Calculated properties

Compound & Space group & Case & Method & Remark & Result \\
\hline
copper (Cu) & Fm-3m & cleavage through a sheet of S on Cu sites in the (100) plane, sulfur sheet concentration 3.92/nm², equivalent to 1 in every 4 primitive planar cells, neutral supercell, split at an interlayer distance of 1.79 Å & r2SCAN & not checked against measurements & relaxed work of separation W$_{sep}$ (both surfaces combined) 2.57 J/m2 \\
carborundum (SiC) & F-43m & cleavage on the (100) plane, cleavage between adjacent Si and C planes spaced 1.09 Å apart & HSE06 on r²SCAN geometries & not checked against measurements; may depend on the slab's thickness & relaxed cleavage energy (sum over both faces, 1×1 cell) 10.36 J/m2 \\